1. Cs2PbClI2Br3 [Fmm2, #42]: PET-OMat-S (machine-learned potential) (remark: doubtful: the cell and its end members may not have kept one structure) energy of mixing from Cs2PbClBr5 and Cs2PbClI5 in the I4mm structure 1.790 meV/atom